monoclinic zirconium germanate (C2/c) was studied in N12, where its theoretical max. energy gap near E<sub>F</sub> equals 3.982 eV and its theoretical highest occupied to lowest unoccupied eigenvalue gap equals 3.982 eV.

triclinic silicon dioxide (P-1) was studied in HSE06 hybrid DFT, where its theoretical max. energy gap near E<sub>F</sub> equals 7.787 eV and its theoretical highest occupied to lowest unoccupied eigenvalue gap equals 7.787 eV. Experimentally, SiO2 (quartz, P3121) has a band gap of 9.0 eV (approximate).